DFT results

RPBE//rev-vdW-DF2 run on the reaction Mo((CH3)3CN)2(N(CH3)2)(NH2)* → Mo((CH3)3CN)2(N(CH3)2)* + NH2* on Mo/N-terminated β-Mo2N(001) (remark: this method puts whole depositions too far uphill; the program warned about an electronic state) finished: ΔrE for separately adsorbed species = 0.41 eV
optB88-vdW//r2SCAN+rVV10 run on monoclinic ZrO2(-111), hydroxylated (4.5 bridging OH per nm²), reaction C2H3O2* + H2O → AcOH + OH* at a full inhibitor layer of acetic acid (bound by AcOH + OH* → C2H3O2* + H2O; 4.5 per nm²), 1.33 nm² surface unit cell (remark: r2SCAN+rVV10 missed its lab check on layers' densities and losses) finished: energy change of reaction from isolated reactants to adsorbed products = 0.11 eV, overall energy change of reaction from isolated reactants to isolated products = 1.14 eV, E_des of the gaseous product = 1.03 eV
optB88-vdW//rev-vdW-DF2 run on reaction Ru(Me-amd)(CO)2* → Ru(Me-amd)(CO)* + CO* on Ru/Si-terminated CsCl-type RuSi(110), Me-amd: N,N'-dimethylacetamidinate (remark: this method puts whole depositions too far uphill) finished: ΔrE for separately adsorbed species = -0.08 eV
RPBE//rev-vdW-DF2 run on loss of one H atom from adsorbed C2H2 to the Ni(111) surface, leaving CHC* and H* (remark: not checked against measurements) finished: ΔrE for separately adsorbed species = 0.39 eV
r2SCAN+rVV10//rev-vdW-DF2 run on AlHCl* → AlH* + Cl* on the Al-terminated θ-CuAl2(001) surface (remark: this method puts whole depositions too far uphill) finished: ΔrE for separately adsorbed species = 0.12 eV
ωB97M-V//r2SCAN+rVV10 run on amorphous Si3N4 with 4.3 NH2 and 4.3 NH per nm², reaction NH2* + toluidine → C7H8N* + NH3 (toluidine = p-toluidine), 1.16 nm² cell (remark: not checked against measurements; its edge-sharing tetrahedra may be unusually reactive; one patch of a glass that a learned potential made; the slab has a lower form) finished: energy change of reaction from isolated reactants to adsorbed products = -0.83 eV, overall energy change of reaction from isolated reactants to isolated products = -0.33 eV, E_des of the gaseous product = 0.50 eV
rev-vdW-DF2 run on cleavage of hydrogen from surface-bound NH3, with NH2 and H both staying adsorbed, on TaSi2(10-12) terminated by silicon (remark: not checked against measurements) finished: ΔrE for separately adsorbed species = -0.70 eV
r2SCAN+rVV10 run on clean (110) facet of W, reaction [S]* + Hf(NO3)4 → NO3* + [S]Hf(NO3)3* at a full inhibitor layer of butanethiol (bound by BuSH → C4H9* + S* + ½ H2; 2.7 per nm²), less one molecule per cell,, 1.48 nm² surface unit cell (remark: not checked against measurements; other bonds change too) finished: energy change of reaction from isolated reactants to adsorbed products = -11.77 eV, overall energy change of reaction from isolated reactants to isolated products = -3.84 eV
r2SCAN+rVV10//rev-vdW-DF2 run on the reaction RuH(PF2)2(PF3)2* → RuH(PF2)2(PF3)* + PF3* on Ru(0001) (remark: this method puts whole depositions too far uphill; a bond is so stretched that an adsorbate may be little more than its pieces) finished: ΔrE for separately adsorbed species = -0.33 eV
r2SCAN+rVV10//rev-vdW-DF2 run on SiIN(C(CH3)(NCH3))(CH3)* → SiN(C(CH3)(NCH3))(CH3)* + I* on Si-terminated RhSi(011) (MnP-type, b < a < c) (remark: not checked against measurements) finished: ΔrE for separately adsorbed species = 0.02 eV
rev-vdW-DF2//r2SCAN+rVV10 run on (111) surface of silicon with one Cl atop every top-layer Si atom, etch step H(g) → H (on the site's own Si), with the surface's Si-Si (the named bond) parted (the first reaction of H• near the Si-Si back bond of (*Si)2SiCl2; once the site has reacted with 1 Cl2), surface unit cell of 1.15 nm² (remark: not checked against measurements; an adsorbed atom starts beneath the surface; includes the strain of a crowded layer; its electronic state is in doubt; the path was followed in a higher electronic state) finished: reaction energy from the separated reactants to the product = -2.58 eV
RPBE//r2SCAN+rVV10 run on single-silanol-terminated (101) surface of α-cristobalite SiO2 with a hydroxyl density of 4.9 nm⁻², etch step (*O)3SnF + HF(g) → (*O)2SnF2···*OH (HF adding across the Sn-O back bond; Sn in place of the reacting Si atom), 1.63 nm² supercell (remark: not checked against measurements) finished: reaction energy from separated reactants to product = -0.38 eV